Compound; Method; Remark; Result
single W adatom on bare WC(0001), ending in W; transition-state theory on rev-vdW-DF2 with r2SCAN+rVV10's prefactor; the same calculation in r2SCAN+rVV10 missed its lab check on barriers; "Γ_hop per path in the easiest direction at 25 °C 1300 s⁻¹; Γ_hop per path in the easiest direction at 100 °C 93000 s⁻¹; Γ_hop per path in the easiest direction at 250 °C 1.2e+07 s⁻¹; Γ_hop per path in the easiest direction at 400 °C 1.7e+08 s⁻¹"
isolated Ru adatom on 1 ML pseudomorphic Co/Ru(0001); transition-state theory on r2SCAN+rVV10 with PBEsol's prefactor; "not checked against measurements; a lower site may have been missed; the adatom is metastable, as it's lower once it enters or rearranges the surface; it's partly embedded in the top layer; the program warned about an electronic state; functionals disagree on its spin; the added element's arrangement is assumed"; "Γ_hop per path in the easiest direction at 25 °C 240000 s⁻¹; Γ_hop per path in the easiest direction at 100 °C 7.3e+06 s⁻¹; Γ_hop per path in the easiest direction at 250 °C 3.6e+08 s⁻¹; Γ_hop per path in the easiest direction at 400 °C 3.1e+09 s⁻¹"
single W adatom on a pseudomorphic two-layer Cu film on W(110); transition-state theory on r2SCAN+rVV10; "not checked against measurements; a lower route may have been missed; the adatom is metastable, as it's lower once it enters or rearranges the surface; the adatom is partly embedded, or the surface buckles under it; probably depends on the cell's size; functionals disagree on its spin; the added element's arrangement is assumed; the prefactor is assumed, and may be tenfold off"; "Γ_hop per path in the easiest direction at 25 °C 26000 s⁻¹; Γ_hop per path in the easiest direction at 100 °C 1.6e+06 s⁻¹; Γ_hop per path in the easiest direction at 250 °C 1.8e+08 s⁻¹; Γ_hop per path in the easiest direction at 400 °C 2.7e+09 s⁻¹"
isolated W adatom on a pseudomorphic Ru monolayer on Pt(111); transition-state theory on RPBE; "not checked against measurements; the adatom is metastable, as it's lower once it enters or rearranges the surface; the added element's arrangement is assumed; the prefactor is assumed, and may be tenfold off"; "Γ_hop per path in the easiest direction at 25 °C 300000 s⁻¹; Γ_hop per path in the easiest direction at 100 °C 1.1e+07 s⁻¹; Γ_hop per path in the easiest direction at 250 °C 7.3e+08 s⁻¹; Γ_hop per path in the easiest direction at 400 °C 8e+09 s⁻¹"
single Co adatom on Ag-substituted Ta(110) (Ag in 1/4 of the top layer); transition-state theory on PBEsol with r2SCAN+rVV10's prefactor; "not checked against measurements; functionals disagree on its spin; the added element's arrangement is assumed"; "Γ_hop per path in the easiest direction at 25 °C 3.3e-08 s⁻¹; Γ_hop per path in the easiest direction at 100 °C 0.00034 s⁻¹; Γ_hop per path in the easiest direction at 250 °C 12 s⁻¹; Γ_hop per path in the easiest direction at 400 °C 4200 s⁻¹"
single Co adatom on a pseudomorphic two-layer Ni film on Co(0001); transition-state theory on RPBE; "not checked against measurements; the added element's arrangement is assumed; only a scale, as the barrier is under 3 kT"; "Γ_hop per path in the easiest direction at 100 °C 1.4e+11 s⁻¹; Γ_hop per path in the easiest direction at 250 °C 3.1e+11 s⁻¹; Γ_hop per path in the easiest direction at 400 °C 4.9e+11 s⁻¹"
isolated Ni adatom on Ir(111) under 1.5% biaxial compressive strain; transition-state theory on r2SCAN+rVV10; not checked against measurements; "Γ_hop per path in the easiest direction at 25 °C 1.9e+08 s⁻¹; Γ_hop per path in the easiest direction at 100 °C 1.3e+09 s⁻¹; Γ_hop per path in the easiest direction at 250 °C 1.2e+10 s⁻¹; Γ_hop per path in the easiest direction at 400 °C 4e+10 s⁻¹"
Co adatom on pseudomorphic 2 ML Ni/Cu(111); transition-state theory on PBEsol; "not checked against measurements; the added element's arrangement is assumed"; "Γ_hop per path in the easiest direction at 25 °C 1.8e+10 s⁻¹; Γ_hop per path in the easiest direction at 100 °C 5.1e+10 s⁻¹"
single Ge atom adsorbed on monolayer MoTe2; transition-state theory on rev-vdW-DF2 with r2SCAN+rVV10's prefactor; "the same calculation in r2SCAN+rVV10 missed its lab check on barriers; functionals disagree on its spin; only a scale, as the barrier is under 3 kT"; "Γ_hop per path in the easiest direction at 100 °C 2e+10 s⁻¹; Γ_hop per path in the easiest direction at 250 °C 4.4e+10 s⁻¹; Γ_hop per path in the easiest direction at 400 °C 6.9e+10 s⁻¹"
a single Hf adatom on Mo(211); transition-state theory on PBEsol with r2SCAN+rVV10's prefactor; the same calculation in r2SCAN+rVV10 missed its lab check on barriers; "Γ_hop per path in the easiest direction at 25 °C 70000 s⁻¹; Γ_hop per path in the easiest direction at 100 °C 2.2e+06 s⁻¹; Γ_hop per path in the easiest direction at 250 °C 1.1e+08 s⁻¹; Γ_hop per path in the easiest direction at 400 °C 9.4e+08 s⁻¹"
single Zn atom adsorbed on monolayer 1T-PtSe2; transition-state theory on PBEsol with r2SCAN+rVV10's prefactor; "the same calculation in r2SCAN+rVV10 missed its lab check on barriers; only a scale, as the barrier is under 3 kT"; Γ_hop per path in the easiest direction at 400 °C 4.5e+11 s⁻¹
a single Cr adatom on Pd(111); transition-state theory on r2SCAN+rVV10 with PBEsol's prefactor; "this method missed its lab check on barriers; the slab's magnetism may be an artefact"; Γ_hop per path in the easiest direction at 25 °C 1e+11 s⁻¹
isolated Ag adatom on Rh(111) under 3% biaxial tensile strain; transition-state theory on r2SCAN+rVV10 with PBEsol's prefactor; "not checked against measurements; the slab's magnetism may be an artefact"; Γ_hop per path in the easiest direction at 25 °C 3.4e+10 s⁻¹
single Bi atom adsorbed on monolayer WSe2; transition-state theory on rev-vdW-DF2 with r2SCAN+rVV10's prefactor; "the same calculation in r2SCAN+rVV10 missed its lab check on barriers; a closer site of lower spin may have been missed; only a scale, as the barrier is under 3 kT"; "Γ_hop per path in the easiest direction at 25 °C 1.2e+11 s⁻¹; Γ_hop per path in the easiest direction at 100 °C 1.5e+11 s⁻¹; Γ_hop per path in the easiest direction at 250 °C 1.8e+11 s⁻¹; Γ_hop per path in the easiest direction at 400 °C 2e+11 s⁻¹"
single Na adatom on clean Ge(100)-p(2×2) with buckled dimers; transition-state theory on HSE06//r2SCAN+rVV10 with r2SCAN+rVV10's prefactor; "the same calculation in r2SCAN+rVV10 missed its lab check on barriers; it lies within the top layers, so is no ordinary adatom; may depend on the cell and k-mesh; only a scale, as the barrier is under 3 kT"; "Γ_hop per path in the easiest direction at 25 °C 2.7e+11 s⁻¹; Γ_hop per path in the easiest direction at 100 °C 4e+11 s⁻¹; Γ_hop per path in the easiest direction at 250 °C 6.2e+11 s⁻¹; Γ_hop per path in the easiest direction at 400 °C 7.9e+11 s⁻¹"
isolated Mn adatom on Au(111) under 3% biaxial tensile strain; transition-state theory on r2SCAN+rVV10; "not checked against measurements; only a scale, as the barrier is under 3 kT"; "Γ_hop per path in the easiest direction at 100 °C 2.4e+11 s⁻¹; Γ_hop per path in the easiest direction at 250 °C 5e+11 s⁻¹; Γ_hop per path in the easiest direction at 400 °C 7.5e+11 s⁻¹"
a single In adatom on Si(111), with one Cl on each top Si atom; transition-state theory on HSE06//r2SCAN+rVV10 with r2SCAN+rVV10's prefactor; "the same calculation in r2SCAN+rVV10 missed its lab check on barriers; the program warned about an electronic state; may depend on the cell and k-mesh"; "Γ_hop per path in the easiest direction at 25 °C 1.5e+10 s⁻¹; Γ_hop per path in the easiest direction at 100 °C 3.7e+10 s⁻¹"
single S adatom on the Hf(0001) surface; transition-state theory on r2SCAN+rVV10 with PBEsol's prefactor; "this method missed its lab check on barriers; the slab's magnetism may be an artefact"; "Γ_hop per path in the easiest direction at 25 °C 3.4e+07 s⁻¹; Γ_hop per path in the easiest direction at 100 °C 3.5e+08 s⁻¹; Γ_hop per path in the easiest direction at 250 °C 5e+09 s⁻¹; Γ_hop per path in the easiest direction at 400 °C 2.2e+10 s⁻¹"
isolated Ir adatom on Al(111) under 3% biaxial tensile strain; transition-state theory on PBEsol; "not checked against measurements; the adatom is metastable, as it's lower once it enters or rearranges the surface; it's partly embedded in the top layer; the prefactor is assumed, and may be tenfold off"; "Γ_hop per path in the easiest direction at 25 °C 3.1 s⁻¹; Γ_hop per path in the easiest direction at 100 °C 1100 s⁻¹; Γ_hop per path in the easiest direction at 250 °C 1.1e+06 s⁻¹; Γ_hop per path in the easiest direction at 400 °C 5e+07 s⁻¹"
single Y adatom on the Ni(111) surface; transition-state theory on RPBE; "the same calculation in r2SCAN+rVV10 missed its lab check on barriers; only a scale, as the barrier is under 3 kT"; "Γ_hop per path in the easiest direction at 25 °C 1.2e+11 s⁻¹; Γ_hop per path in the easiest direction at 100 °C 1.9e+11 s⁻¹; Γ_hop per path in the easiest direction at 250 °C 3.4e+11 s⁻¹; Γ_hop per path in the easiest direction at 400 °C 4.6e+11 s⁻¹"
single Al atom adsorbed on monolayer 1T-HfS2; transition-state theory on rev-vdW-DF2 with r2SCAN+rVV10's prefactor; the same calculation in r2SCAN+rVV10 missed its lab check on barriers; "Γ_hop per path in the easiest direction at 25 °C 1.2e+10 s⁻¹; Γ_hop per path in the easiest direction at 100 °C 3.6e+10 s⁻¹; Γ_hop per path in the easiest direction at 250 °C 1.3e+11 s⁻¹"
single Hf atom adsorbed on monolayer 1T-SnS2; transition-state theory on PBEsol; "the same calculation in r2SCAN+rVV10 missed its lab check on barriers; the prefactor is assumed, and may be tenfold off"; "Γ_hop per path in the easiest direction at 25 °C 0.15 s⁻¹; Γ_hop per path in the easiest direction at 100 °C 100 s⁻¹; Γ_hop per path in the easiest direction at 250 °C 190000 s⁻¹; Γ_hop per path in the easiest direction at 400 °C 1.3e+07 s⁻¹"
one Au adatom on adsorbate-free wurtzite ZnO(10-10); transition-state theory on rev-vdW-DF2 with r2SCAN+rVV10's prefactor; the same calculation in r2SCAN+rVV10 missed its lab check on barriers; "Γ_hop per path in the easiest direction at 25 °C 1.1e+09 s⁻¹; Γ_hop per path in the easiest direction at 100 °C 4.6e+09 s⁻¹; Γ_hop per path in the easiest direction at 250 °C 2.4e+10 s⁻¹; Γ_hop per path in the easiest direction at 400 °C 6e+10 s⁻¹"
Ru adatom on monolayer WS2, biaxial tensile strain ε = 1.5%, single-adatom limit; transition-state theory on rev-vdW-DF2 with r2SCAN+rVV10's prefactor; the same calculation in r2SCAN+rVV10 missed its lab check on barriers; "Γ_hop per path in the easiest direction at 25 °C 5.8e-06 s⁻¹; Γ_hop per path in the easiest direction at 100 °C 0.032 s⁻¹; Γ_hop per path in the easiest direction at 250 °C 610 s⁻¹; Γ_hop per path in the easiest direction at 400 °C 140000 s⁻¹"